Bi3InSi6O18 (P3) by r2SCANh → V/N 13 Å³ per atom
Nb2Sn (P4_2/mnm, no. 136) by r2SCAN → V/N 19 Å³ per atom